{"formula": "aluminum nitride", "case": "V_N-C_N pair, charge +2, atom: Al with 2 N at 1.83 Å and 1 C at 1.85 Å, 1.8 Å from the defect", "xc": "r2SCAN", "QTAIM atomic charge of Al in the ground state [e]": 2.23, "change in Al Bader charge relative to the perfect crystal [e]": -0.17}
{"formula": "clean α-Al₂O₃(0001)", "case": "surface Al atom (bonded to 3 O, and to Cl of the adsorbate; 0.5 Å above the adsorbate-free surface's top heavy atom) beside reacted SiH3Cl (split into SiH3 (on O) and Cl (on Al)), coverage 0.73 per nm²", "xc": "r²SCAN on r²SCAN+rVV10 geometries", "remark": "other products may be lower", "Q_Bader of Al (ground state) [e]": 2.47, "final-state Bader charge of Al, including the core-hole charge [e]": 2.90}
{"formula": "OH-terminated amorphous SiO₂ (4.1 OH nm⁻²)", "case": "Al atom (in C2H6Al; bonded to 2 C, and to 2 O of the surface) of reacted AlMe3 (split into C2H6Al (on O) and CH3 (on Si)), coverage 0.69 per nm²", "xc": "r²SCAN on r²SCAN+rVV10 geometries", "remark": "one small patch, and a learned potential made the glass; the surface is metastable, as it has a lower form; other products may be lower", "Q_Bader of Al (ground state) [e]": 2.36, "final-state Bader charge of Al, including the core-hole charge [e]": 2.56, "core-hole-induced increase in the adsorbate's Bader electron count (overestimates CT)": 0.22}
{"formula": "bare (111)-oriented aluminum surface", "case": "surface Al atom (bonded to 9 Al, and to C of the adsorbate; 0.1 Å above the adsorbate-free surface's top heavy atom; one of 3 alike) beside reacted CF2 (split into CF (on Al) and F (on Al)), coverage 0.91 per nm²", "xc": "r²SCAN on r²SCAN+rVV10 geometries", "remark": "other products may be lower", "Q_Bader of Al (ground state) [e]": 0.79, "final-state Bader charge of Al, including the core-hole charge [e]": -0.55}
{"formula": "pristine RuAl (110) facet", "case": "surface Al atom (bonded to 6 Ru and 3 Al, and to F of the adsorbate; level with the adsorbate-free surface's top heavy atom) beside reacted MoF6 (split into F5Mo (on Al and Ru) and F (on Al and Ru)), coverage 1.00 per nm²", "xc": "r²SCAN on r²SCAN+rVV10 geometries", "remark": "other products may be lower", "Q_Bader of Al (ground state) [e]": 2.02, "final-state Bader charge of Al, including the core-hole charge [e]": 0.86}
{"formula": "pristine NiAl (110) facet", "case": "surface Al atom (bonded to 6 Ni and 3 Al, and to Cl of the adsorbate; 0.2 Å above the adsorbate-free surface's top heavy atom) beside reacted GaCl3 (split into Cl2Ga (on Al and Ni) and Cl (on Al and Ni)), coverage 1.08 per nm²", "xc": "r²SCAN on r²SCAN+rVV10 geometries", "remark": "other products may be lower", "Q_Bader of Al (ground state) [e]": 1.77, "final-state Bader charge of Al, including the core-hole charge [e]": 0.30}
{"formula": "CoSi₂(111) (bare, Si-Co-Si termination)", "case": "Al atom (bonded to 3 Cl, and to Co of the surface) of intact adsorbed AlCl3, coverage 0.91 per nm²", "xc": "r²SCAN on r²SCAN+rVV10 geometries", "Q_Bader of Al (ground state) [e]": 2.22, "final-state Bader charge of Al, including the core-hole charge [e]": 1.64, "core-hole-induced increase in the adsorbate's Bader electron count (overestimates CT)": 1.28}